Y2InGaSe6 (P-6m2), at 2 GPa; SCAN; calculated electronic band gap: 0.00 eV
HfZr2WF12 (R-3m), -0.75% uniaxial strain along [1-100]; optB88-vdW; DOS near E_F (about ±0.4 eV): 0.514 states/eV per atom
Ge3SiO8 (C2/m), -2.4% uniaxial strain along [001], other dimensions held; GLLB-SC; harmonic mean of the directional hole effective masses: 1.643 m_e
MnVS₄ (Cmmm); revPBE; net spin moment: 0.31 μ_B/atom
SnGeSiO6 (P2); MACE-MPA-0 (machine-learned potential); volume per atom: 17.6 Å3/atom
CeB₃C₃ (R3m), ε_biax = -1.5% in the (0001) plane; DFT (PBEsol); unit-cell edge length a: 5.933 Å; c-axis lattice parameter: 6.387 Å; density: 5.336 g/cm^3; nearest-neighbor distance averaged over all atoms: 1.661 Å; shortest B–neighbor distance in the first coordination shell: 1.526 Å; longest B bond length in the first coordination shell: 1.595 Å
ScGaP (P-62m); PET-OMat-S (machine-learned potential); volume per atom: 17.4 Å3/atom
Ti2HfCN2 (P3m1), +2.4% biaxial strain in the (0001) plane; DFT (PBEsol); (0001) out-of-plane strain: -1.472 %
HfSi₃C₂Ge₂ (Pm); r2SCAN meta-GGA; DOS near E_F (about ±0.2 eV): 0.080 states/eV per atom
antiperovskite Co₃ZnC; DFT (PBE); density: 8.136 g/cm^3; nearest-neighbor distance averaged over all atoms: 2.019 Å; unit-cell edge length a: 3.730 Å; average Zn-site bond length (12 nearest neighbors): 2.637 Å
ordered Ga₀.₂Al₀.₈P (Cm), ε_biax = +2% in the (001) plane; DFT (PBEsol); unit-cell edge length a: 13.07 Å; lattice constant b: 3.942 Å; c-axis lattice parameter: 9.449 Å; density: 2.645 g/cm^3; nearest-neighbor distance averaged over all atoms: 2.376 Å; shortest Al–neighbor distance in the first coordination shell: 2.375 Å
cubic antiperovskite Ni₃ZnN; DFT (PBE); heat of formation: -0.15 eV atom⁻¹